Calculated properties

TlKO₂ (space group R3̄m) by PBEsol => calculated band gap E_g 1.0 eV